DFT results

Within HISS, an O vacancy with added H and F near the interface of SiO2 on the polar faces of 4H-SiC (0.9 Å into the amorphous SiO2 from interface 1, the Si face, (0001), of 4H-SiC against SiO2) (remark: one site in one model; its depth differs with its charge; not checked against measurements) is found to have a passivation reaction energy (negative if exothermic) exchanging atoms with H2 molecules and F2 molecules (Fermi level at mid-gap of 4H-SiC) of -4.16 eV and a passivation reaction energy (negative if exothermic) from HF (Fermi level at mid-gap of 4H-SiC) of -1.12 eV.